At the G0W0 with spin-orbit coupling level, Au2Cl6Te (C2/m) shows a computed E_gap of 3.17 eV.

At the HSE06 hybrid DFT level, BaGeKLiO4 (I-4) shows a computed E_gap of 5.77 eV.

At the HSE06 hybrid DFT level, Cd2Si2SbAs3 (C2) shows a computed E_gap of 1.12 eV.

At the HSEsol level, MgSe (P63/mmc) shows a computed E_gap of 2.90 eV. In experiments on MgSe (zincblende, F-43m), the band gap is 4.0 eV.

According to HSE06 hybrid DFT, HfO8Ti3 (P2/c) has a computed E_gap of 4.65 eV.

According to HSE06 hybrid DFT, Ce2Ho3O16Pa3 (P-4m2) (remark: 4f levels left out) has a computed E_gap of 3.56 eV.

According to r2SCAN+rVV10, ClSeZn (P-3m1) has a computed E_gap of 1.47 eV.

According to HSE06 hybrid DFT, AgGa2LiO4 (Pc) has a computed E_gap of 2.59 eV.

According to an optimally tuned hybrid with spin-orbit coupling, Cu2HgO4 (I41/a) has a computed E_gap of 1.04 eV.

According to HSE06 hybrid DFT, Ba4CuNiO12Ti2 (C2/m) has a computed E_gap of 0.50 eV.

At the HSE06 hybrid DFT level, CeFe4Si4Th3 (P4mm) shows a computed E_gap of 0.00 eV.

At the HSE06 hybrid DFT level, CaGa2N2 (R-3m) shows a computed E_gap of 2.35 eV.

At the r2SCAN meta-GGA level, TcV4 (I4/m) shows a computed E_gap of 0.00 eV.

At the HSE06 hybrid DFT level, Ba7Cu8O48PtSi16 (P1) shows a computed E_gap of 2.31 eV.

At the r2SCAN meta-GGA level, IrS2 (P-1) shows a computed E_gap of 0.00 eV. Experiment gives IrS2 (orthorhombic, Pnma) an optical gap of 0.9 eV (polycrystal, p-type).

According to HSE06 hybrid DFT, K2Mo2O7 (Cmce) has a computed E_gap of 4.58 eV.

At the B3LYP level, B15Cu16S32Tl (P-4) shows a computed E_gap of 2.88 eV.

At the r2SCAN meta-GGA level, O3W (P-421m) shows a computed E_gap of 2.46 eV. Measurements on O3W (phase not stated) find a band gap of 2.8 eV (orthorhombic).

According to HSE06 hybrid DFT, HfOSe (P213) has a computed E_gap of 3.38 eV.

At the HSE06 hybrid DFT level, Ba5BeO66Ta24 (P1) shows a computed E_gap of 4.96 eV.

According to HSE06 hybrid DFT, Co2Ga4Ni5Sb4 (C2/m) has a computed E_gap of 0.00 eV.

At the r2SCAN meta-GGA level, C8CaTa8 (Cmmm) shows a computed E_gap of 0.00 eV.

At the HSE06 hybrid DFT level, In2S2Se (Cc) shows a computed E_gap of 2.41 eV.

According to r2SCAN+U, K2NiO2 (I4/mmm) has a computed E_gap of 2.63 eV.